Simulation summary

crystal; space group; system; method; density of electronic states g(E) within roughly 0.4 eV on either side of the Fermi level [states/eV per atom]; spin polarisation in the vicinity of the Fermi level [%]; net spin magnetisation per cell [Bohr magnetons]; largest single-site spin moment (m_max) [Bohr magnetons]
Ta2MoVS8; No. 25; neutral H_{i}, 24-atom host supercell; BEEF-vdW; 0.485; -1.41; 0.628; 0.241